PBE0-D3(BJ)//ωB97X-D3(BJ) run on the reactant complex of the gas-phase ligand exchange RhHF5 + AlH3 → RhH2F4 + AlH2F, quartet (remark: not checked against measurements; a species has a lower, rearranged form) finished: enthalpy at 298 K relative to the separated reactants = -383.8 kJ/mol
ωB97M-V//r2SCAN+rVV10 run on ScF₃(100) (5-fold-coordinated site), reaction Sc(CH3CN)2* + 3 F* → Sc vacancy + ScF3(CH3CN)2(g) at a top Sc atom (originally bonded to 5 F), 1.62 nm^2 surface supercell (remark: not checked against measurements; a state may be metastable; includes a rearrangement of the surface; the vacancy's form may be peculiar to r2SCAN+rVV10) finished: desorption energy of the etch product = 5.56 eV
PBEsol run on m-phase Hf₀.₂₅Zr₀.₇₅O₂ (P21/c) with a silicon content of 3.12% of all cations, zero external stress, random alloy modelled by one Zr₂₄Hf₇SiO₆₄ SQS finished: mean static permittivity (at fixed strain) = 19.5, lowest principal static permittivity (at fixed strain) = 16.4, middle principal static permittivity (at fixed strain) = 20.1, highest principal static permittivity (at fixed strain) = 22.1
HSE06 on r2SCAN geometries run on amorphous Ga₂O₃, O atom (bonded to 2 Ga; 3.47 Å from the defect) at interstitial H (charge -1; as H on metal; nearest metals Ga at 1.5 Å, Ga at 2.2 Å, Ga at 2.7 Å, Ga at 2.8 Å and Ga at 2.9 Å) (remark: such values missed their lab check; a learned potential made the glass; usually not the lowest form at this charge; the sign means little, as η is near 1) finished: quadrupole coupling C_Q of ¹⁷O = -5.62 MHz
RPBE ΔSCF on r2SCAN+rVV10 geometries run on bare W(110), Cl atom (in Cl3Ti; bonded to Ti) of the adsorbed product of the step TiCl4 → TiCl3* + Cl*, coverage 0.88 per nm² (remark: not checked against measurements; the product may have lower forms) finished: core-level Cl 2p3/2 binding-energy shift (relative to Cl bonded to Ti in gaseous TiCl4, after adding the adsorbate-free surface's work function) = -2.88 eV
RPBE run on Si at the (21-31) twin boundary in hcp Ru, 1.07 solute atoms per nm² (remark: the same calculation in r2SCAN missed its lab check) finished: segregation energy from its most stable site in bulk Ru (negative if bound) (most stable site) = -1.08 eV
DD-PBE0 on r2SCAN geometries run on excess Ag atom dissolved in P-doped SiO2 glass with P:Si of 1:8, total charge -1, EF halfway between the band edges, sample mean over cells with the metal at each cell's lowest-energy site (remark: not checked against measurements; the glass is a bond-switching model) finished: solution energy (against a free Ag atom) = 1.95 eV
ωB97X-D3(BJ) run on the reactant complex of the gas-phase protolysis YCl3 + (CH3)3CNH2 → Y((CH3)3CNH)Cl2 + HCl, singlet finished: Y-Cl distance (bond that the reaction breaks) = 2.46 Å, Y-Cl Mayer bond order (bond that the reaction breaks) = 0.97, H-N distance (bond that the reaction breaks) = 1.02 Å, H-N Mayer bond order (bond that the reaction breaks) = 0.94, Y-N distance (bond that the reaction forms) = 2.41 Å, Y-N Mayer bond order (bond that the reaction forms) = 0.39
ωB97M-V//ωB97X-D3(BJ) run on the product complex of the gas-phase protolysis RuCp2 + CH3C(O)OH → Ru(CH3C(O)O)Cp + CpH, singlet (remark: not checked against measurements) finished: enthalpy at 298 K relative to the separated reactants = 92.5 kJ/mol
optB86b-vdW on r2SCAN geometries run on trinickel silicide (Pm-3m, cubic), Y diffusion via vacancies, substitutional on the Ni site, paired with V_Ni (remark: the same calculation in r2SCAN missed its lab check) finished: activation energy of diffusion at a fixed vacancy concentration = 0.53 eV
r2SCAN+rVV10 run on Hf₀.₅Zr₀.₅O₂:Pr (Pca2₁, 18.8% cation-site substitution, 4.69% of O sites vacant for charge balance), zero external stress, random alloy modelled by one Hf₁₃Zr₁₃Pr₆O₆₁ SQS (remark: the polar phase is strongly distorted) finished: volume per cation site = 35.14 Å³, mean polar displacement of the anions from their fluorite sites = 0.164 Å
r2SCAN+rVV10 run on Si₅₂N₅₆H₁₆ model of Si-rich a-SiN:H with 13% hydrogen content, reaction Si-H + NH3 → Si-NH2 + H2 of one molecule with one Si-H bond, at one 1.48 Å bond picked for a low transition state, with the attacked Si bonded to 1 H and 3 N, and the leaving H to 1 Si, with the molecule beside it, before it reacts (remark: the glass is a bond-switching model; other bonds change too) finished: Bader charge of the attacked Si = 2.99 e, Bader charge of the leaving H = -0.68 e, Bader charge of the molecule's N = -1.33 e, Bader charge of the transferred H = 0.43 e
HISS run on regular Si-Si bond with added NH near the interface of SiO2 on Si0.75Ge0.25(001) strained to Si, depth in Si₀.₇₅Ge₀.₂₅ = 1.6 Å, relative to interface 1 (remark: one site in one model; shallow levels aren't counted; a lower structure may be missing) finished: stable charge across the gap of Si0.75Ge0.25 = 0.00 e
HSE06-D3(BJ)//r2SCAN+rVV10 run on Ge(110), with one H on each top Ge atom, etch step (*Ge)GeH3 + H(g) → *Ge• + GeH4(g) (H• breaking the last Ge-Ge back bond; once the site has reacted with 2 H2), 1.36 nm² cell (remark: this method missed its lab check on barriers; no saddle was found; semilocal DFT tends to lower or remove radicals' barriers) finished: overall barrier (largest rise from any state to a later one, desorption included) = 0.37 eV
rev-vdW-DF2//r2SCAN+rVV10 run on 8.2 S atoms nm⁻² on initially bare CoSi₂(111) ending in a Si-Co-Si trilayer, reaction S(g) → S(surface), 1.10 nm^2 surface supercell (remark: not checked against measurements; a rebuilt layer, which a real surface needn't reach) finished: mean reaction energy (from zero up to this coverage) = -4.44 eV
r2SCAN with a full core hole run on amorphous InGaZnO4 of low density (5.53 g/cm³), O atom (neighbours Ga at 1.81 Å (which has 4 O), Ga at 1.83 Å (4 O), In at 2.18 Å (6 O)), defect-free, quenched sample 5, 1 eV broadening, energy scale calibrated to ZnO's measured peak (remark: such values missed their lab check; a learned potential made the glass) finished: onset of the O K-edge absorption (where the cross-section reaches 0.25 Mb) = 532.38 eV, centroid of the O K-edge absorption (over 528 to 548 eV) = 538.76 eV, peak energy of the O K-edge absorption (1st of 3 peaks) = 534.1 eV, peak energy of the O K-edge absorption (2nd of 3 peaks) = 536.8 eV, peak energy of the O K-edge absorption (3rd of 3 peaks) = 545.3 eV